Calculated properties

Compound & Space group & Case & Method & Remark & Result \\
\hline
GaInLi$_2$Te$_4$ & I$\bar{4}$ & Li$_{\mathrm{In}}$ (q = 0), 40-site supercell & vdW-DF2 & - & computed widest gap near the Fermi level 1.487 eV; computed gap between filled and empty levels 0.000 eV \\
SnFe$_2$U$_2$ & P4/mbm & (100)-oriented surface, 7.2 Å thick & PBEsol+SOC & doubtful & density of states within about 0.2 eV of the Fermi level 1.790 states/eV per atom; largest spin moment on one atom 1.048 μB; largest orbital moment on one atom, in size 1.049 μB \\
AlGa$_3$P$_2$As$_2$ & Fmm2 & As$_{\mathrm{P}}$ (q = 0), 32-atom cell, μ$_i$ = μ$_i$(pure element) & optB88-vdW & doubtful: it includes the strain energy of another functional's geometry & formation energy 0.30 eV \\
TlPd$_3$H & Pm$\bar{3}$m & V$_{\mathrm{Pd}}$ (q = 0), 40-site supercell & SCAN & - & density of states within about 0.4 eV of the Fermi level 0.136 states/eV per atom \\
TiBr2Cl & Ama2 & - & optPBE-vdW & - & formation energy -1.65 eV per atom \\
SnAg$_2$Se$_3$ & Cm & vanadium at the tin position, substituted fraction x = 1/6 & DFT (LDA) & doubtful: the moment doesn't fit the electron count, so bands are partly filled on this k-mesh & net spin moment of the cell 0.751 μB; largest spin moment on one atom 0.938 μB \\
Nb$_4$TaSe$_2$S$_2$ & C2/m & S$_{\mathrm{i}}$ (q = 0), 27-site supercell & rMS-RPBEl & - & density of states within about 0.4 eV of the Fermi level 0.483 states/eV per atom \\
tetragonal copper cadmium germanium selenide & - & - & hybrid DFT (HSE06) & - & computed gap between filled and empty levels 0.925 eV \\
In$_2$Mg$_2$Ca$_3$ & Immm & (010)-oriented surface, 10.0 Å thick & DFT-PBEsol & - & density of states within about 0.2 eV of the Fermi level 0.841 states/eV per atom \\
InCaCl$_3$ & Cmcm & Zn$_{\mathrm{In}}$, substituted fraction x = 1/6 & rVV10 & - & net spin moment of the cell 1 μB; largest spin moment on one atom 0.417 μB \\
RhClI2 & - & Te substituting for I in a sheet, 1 in 16 & N12 & doubtful: it includes the strain energy of another functional's geometry & substitution energy 0.51 eV \\
SnPb$_4$S$_5$ & I4/m & - & DFT (r2SCAN) & - & formation energy -0.63 eV per atom \\
SbAs$_3$N$_4$O$_4$ & P1 & - & mBJ & - & mean electron effective mass 0.80 electron masses \\
InSc$_2$S & R3m & (11$\bar{2}$0)-oriented surface, 8.8 Å thick & vdW-DF3-opt2 & - & surface energy 1.27 J/m² \\
AlGa$_2$MgCa & - & thin (100)-oriented layer, ≈11 Å thick, Al → Ge substitution at the outermost Al sites & DFT-PBEsol & - & work function 3.84 eV \\
V$_2$LiNaSe$_3$S & C2/m & - & hybrid DFT (HSE06) & - & density 4.910 g/cm³; mean distance to the nearest neighbour 2.504 Å; lattice constant a 28.30 Å; lattice constant b 3.361 Å; lattice constant c 5.823 Å; β of the conventional cell 101.8 ° \\
Mg3ZnAl & C2/m & (110) surface, 12.5 Å film & hybrid DFT (HSE06) & - & density of states within about 0.2 eV of the Fermi level 0.370 states/eV per atom \\
corundum-type indium sesquioxide & - & P$_{\mathrm{In}}$, substituted fraction x = 1/16 & hybrid DFT (HSE06) & doubtful: it includes the strain energy of another functional's geometry & substitution energy 1.93 eV \\
AlRh$_2$Ta & - & thin (110)-oriented layer, ≈10 Å thick, Al → In substitution at the outermost Al sites & HISS & doubtful & density of states within about 0.2 eV of the Fermi level 0.544 states/eV per atom \\
MnNbAs & P$\bar{6}$2m & (10$\bar{1}$0)-oriented surface, 16.7 Å thick & HSE12s & not the ground state & density of states within about 0.2 eV of the Fermi level 0.339 states/eV per atom; spin polarisation near the Fermi level 14.88 %; largest spin moment on one atom 4.174 μB \\
2H-BaNiO3 & P63/mmc & Mn substituting for Ni, 1 in 12 & hybrid DFT (HSE06) & - & computed widest gap near the Fermi level 3.130 eV; computed gap between filled and empty levels 3.130 eV; net spin moment of the cell 3 μB; largest spin moment on one atom 2.887 μB \\
Ti4Nb3Pt2 & - & (10-10) film, about 8 Å thick (on the ordered crystal's own axes), with Ni for the outermost Pt & HSE12s & - & computed band gap 0.00 eV \\
Al$_3$Cu$_2$PdZr$_3$ & P31m & Zr$_{\mathrm{Al}}$ (q = 0), 27-atom cell, μ$_i$ = μ$_i$(pure element) & r²SCAN+rVV10 & - & formation energy 2.20 eV \\
Cd2HgSe2Te & Imm2 & (100) surface, 11.0 Å film & optB86b-vdW & doubtful: it includes the strain energy of another functional's geometry & surface energy 0.36 J/m² \\
FeAsP & P2/m & - & DFT (r2SCAN) & - & computed band gap 0.41 eV \\
Al$_2$Bi$_2$SrO$_7$ & R32 & Ge$_{\mathrm{Al}}$, substituted fraction x = 1/8 & DFT (LDA) & - & computed widest gap near the Fermi level 3.011 eV; computed gap between filled and empty levels 0.000 eV \\
W$_2$Ta$_2$Se$_7$Te & Pm & - & MS0 & - & density of states within about 0.4 eV of the Fermi level 0.456 states/eV per atom \\
Ti2Pd2Sn & R-3m & (10-11) surface, 3.7 Å film & DFT-PBEsol & - & work function 3.66 eV \\
TaGe2 & P3212 & Co substituting for Ge, 1 in 18 & DFT (r2SCAN) & - & density of states within about 0.4 eV of the Fermi level 0.312 states/eV per atom; spin polarisation near the Fermi level -9.36 %; net spin moment of the cell 1.746 μB; largest spin moment on one atom 1.716 μB \\
HgCdMg$_2$Te$_4$ & I$\bar{4}$ & V$_{\mathrm{Mg}}$ (q = 0) (site 2 of 2), 32-atom cell, μ$_i$ = μ$_i$(pure element) & hybrid DFT (HSE06) & doubtful: it includes the strain energy of another functional's geometry & formation energy 4.46 eV \\
Cu2HgI4 & P-42m & Br substituting for I, 1 in 16 & DFT-PBEsol & - & substitution energy -0.10 eV \\
AlLiRb$_2$F$_6$ & P$\bar{3}$m1 & - & SevenNet-l3i5 (machine-learned potential) & - & lowest optical phonon at the zone centre (negative if imaginary) 23.14 cm⁻¹ \\